First-principles data

## Al3Ga2P5 (R3m), (11-20) slab, 3.9 Å thick film
HSE06 hybrid DFT results
computed E_gap: 2.9 eV

## Ag2BPd6 (Fm-3m)
WC results
computed E_gap: 0.0 eV

## AlO3Sn (P-31m), (10-11) slab, 10.8 Å thick film
DFT-LDA results
computed E_gap: 1.1 eV

## Sc4Zn (I4/mmm), (101) slab, 12.7 Å thick film
HSE12 results
computed E_gap: 0.0 eV

## C2Hf3N2Zr (C2/m)
r2SCAN meta-GGA results
computed E_gap: 0.0 eV

## Ir2Mo, slab model of the (001) surface, ~11 Å thick ({0001} of the parent hexagonal lattice), outermost Ir replaced by Ni
vdW-DF2 results
computed E_gap: 0.0 eV

## SiTaW (Ima2)
r2SCAN+rVV10 results
computed E_gap: 0.0 eV

## Pd7Cu5 (C2/m)
DFT (PBEsol) results
computed E_gap: 0.0 eV